{"formula": "ordered YTe0.5Se0.5", "sg": "#99", "case": "on the lattice of In2TeSe", "xc": "optB88-vdW", "electronic density of states near the Fermi level (within about 0.2 eV) [states/eV per atom]": 0.608, "⟨v_F⟩ [10⁵ m/s]": 4.643}
{"formula": "CuNiLaSi", "sg": "#187", "case": "on the lattice of SrNiCuSi", "xc": "SCAN+rVV10", "electronic density of states near the Fermi level (within about 0.2 eV) [states/eV per atom]": 0.715}
{"formula": "Heusler CuNi2Sb", "xc": "SCAN", "electronic density of states near the Fermi level (within about 0.2 eV) [states/eV per atom]": 0.467, "⟨v_F⟩ [10⁵ m/s]": 6.762}
{"formula": "SrIn2Ag3", "sg": "P6/mmm", "xc": "HSEsol", "electronic density of states near the Fermi level (within about 0.2 eV) [states/eV per atom]": 0.425}
{"formula": "MnFe2Si", "sg": "Fm-3m", "case": "+1.6% biaxial strain in the (110) plane", "xc": "DFT-r2SCAN", "electronic density of states near the Fermi level (within about 0.2 eV) [states/eV per atom]": 0.937, "⟨v_F⟩ [10⁵ m/s]": 2.548, "spin polarization ratio near the Fermi energy [%]": -24.12, "maximum spin magnetic moment on a single atom [μB]": 2.234}
{"formula": "SnAu2Sb", "sg": "#166", "case": "-1.5% biaxial strain in the (11-20) plane", "xc": "HSE12s", "electronic density of states near the Fermi level (within about 0.2 eV) [states/eV per atom]": 0.399, "⟨v_F⟩ [10⁵ m/s]": 11.15, "strain energy per atom [meV per atom]": 2.940, "direction-averaged in-plane stress σ_ip (positive for tension) [GPa]": -1.361}
{"formula": "TaZrC", "sg": "#12", "xc": "DFT-PBEsol", "electronic density of states near the Fermi level (within about 0.2 eV) [states/eV per atom]": 0.564, "Drude ħω_p (rms average over x, y and z) [eV]": 3.381, "(ρλ)_avg over directions [10⁻¹⁶ Ω m²]": 15.97}
{"formula": "Ga2Sc", "sg": "#191", "xc": "DFT-HSE06", "electronic density of states near the Fermi level (within about 0.2 eV) [states/eV per atom]": 0.317, "⟨v_F⟩ [10⁵ m/s]": 7.001}
{"formula": "InLaSi", "sg": "#194", "xc": "MVS", "electronic density of states near the Fermi level (within about 0.2 eV) [states/eV per atom]": 0.205}
{"formula": "ZnPdHfSi2", "sg": "#119", "xc": "DFT-HSE06", "electronic density of states near the Fermi level (within about 0.2 eV) [states/eV per atom]": 0.163}
{"formula": "IrTaHf2", "sg": "#123", "case": "on the lattice of Hf2TaNi", "xc": "DFT-PBEsol", "electronic density of states near the Fermi level (within about 0.2 eV) [states/eV per atom]": 0.862, "⟨v_F⟩ [10⁵ m/s]": 3.824, "Drude ħω_p (rms average over x, y and z) [eV]": 5.088, "intraband plasma frequency ω_p (E ∥ ab) [eV]": 5.783, "intraband plasma frequency ω_p (E ∥ c) [eV]": 3.281, "(ρλ)_avg over directions [10⁻¹⁶ Ω m²]": 8.887}
{"formula": "Ga4SSe3Te2", "sg": "#160", "xc": "rVV10", "electronic density of states near the Fermi level (within about 0.2 eV) [states/eV per atom]": 0.318}
{"formula": "LaScIn", "sg": "P4/nmm", "xc": "r2SCAN+SOC", "electronic density of states near the Fermi level (within about 0.2 eV) [states/eV per atom]": 1.497}
{"formula": "Au4Nb", "sg": "#87", "xc": "HSEsol", "electronic density of states near the Fermi level (within about 0.2 eV) [states/eV per atom]": 0.581}
{"formula": "Nb3C2", "sg": "R-3c", "xc": "DFT-HSE06", "electronic density of states near the Fermi level (within about 0.2 eV) [states/eV per atom]": 0.428}
{"formula": "AgTi3", "sg": "#223", "case": "-3% biaxial strain in the (001) plane, other dimensions held", "xc": "r2SCAN+SOC", "electronic density of states near the Fermi level (within about 0.2 eV) [states/eV per atom]": 1.037, "strain energy per atom [meV per atom]": 30.91, "direction-averaged in-plane stress σ_ip (positive for tension) [GPa]": -10.72}